Simulation summary

r²SCAN run on Hf₂ZrNi₄Bi₂Sb₂ (I4̄2m) finished: energy separation between the two highest valence bands = 0.03 eV
r2SCAN+rVV10 run on Sr₃CaS₄ (strontium calcium sulfide) (P4/mmm) finished: energy separation between the two highest valence bands = 0.00 eV
r²SCAN run on NaAlCr₂O₈ (sodium aluminum chromium oxide) (C2/m) finished: energy separation between the two highest valence bands = 0.21 eV
r²SCAN run on BaNb₂O₃(PO₄)₂ (R3̄m) finished: energy separation between the two highest valence bands = 0.00 eV
r²SCAN run on SnS₂ (tin sulfide) (Fd3̄m) finished: energy separation between the two highest valence bands = 0.00 eV
r2SCAN+rVV10 run on BaAl₂Te₄ (barium aluminum telluride) (I422) finished: energy separation between the two highest valence bands = 0.00 eV
r²SCAN run on Mg₃P₂ (magnesium phosphide) (P3̄m1) finished: energy separation between the two highest valence bands = 0.42 eV
r²SCAN run on LiBaScS₃ (lithium barium scandium sulfide) (Cmcm) finished: energy separation between the two highest valence bands = 0.01 eV
r2SCAN+rVV10 run on Cs₂SiS₃ (C2/m) finished: energy separation between the two highest valence bands = 0.00 eV
r2SCAN+rVV10 run on FrGeH₃ (Pmn2₁) finished: energy separation between the two highest valence bands = 0.85 eV
r2SCAN+rVV10 run on vacancy-ordered double perovskite Rb₂TeCl₆ (Fm3̄m) finished: energy separation between the two highest valence bands = 1.00 eV
r2SCAN+rVV10 run on C7H2Br2FN (P21/c) finished: energy separation between the two highest valence bands = 0.00 eV
r²SCAN run on CaScF₅ (calcium scandium fluoride) (C2/c) finished: energy separation between the two highest valence bands = 0.00 eV
r2SCAN+rVV10 run on Ag₂InCl₅ (silver indium chloride) (Cm) finished: energy separation between the two highest valence bands = 0.78 eV
r²SCAN run on Li₄SmTb₃Se₈ (lithium samarium terbium selenide) (R3̄m) finished: energy separation between the two highest valence bands = 0.06 eV
r2SCAN+rVV10 run on Rb2LiCl3 (Cmcm) finished: energy separation between the two highest valence bands = 0.00 eV
r²SCAN run on LaZrSbO₆ (P312) finished: energy separation between the two highest valence bands = 0.03 eV
r2SCAN+rVV10 run on NaInTe (sodium indium telluride) (Cmcm) finished: energy separation between the two highest valence bands = 1.43 eV
r2SCAN+rVV10 run on Tl₅NbS₄Cl₂ (Amm2) finished: energy separation between the two highest valence bands = 0.43 eV
r2SCAN+rVV10 run on RbKAgSb (rubidium potassium silver antimonide) (P2₁/m) finished: energy separation between the two highest valence bands = 0.18 eV
r²SCAN run on Li₃GaRh₂O₆ (lithium gallium rhodium oxide) (C2/m) finished: energy separation between the two highest valence bands = 0.02 eV
r2SCAN+rVV10 run on TiP₂S₆ (Fdd2) finished: energy separation between the two highest valence bands = 0.16 eV
r²SCAN run on Na₂ZnGeS₄ (I4̄) finished: energy separation between the two highest valence bands = 0.39 eV
r²SCAN run on BeP₂ (beryllium phosphide) (C2/c) finished: energy separation between the two highest valence bands = 0.00 eV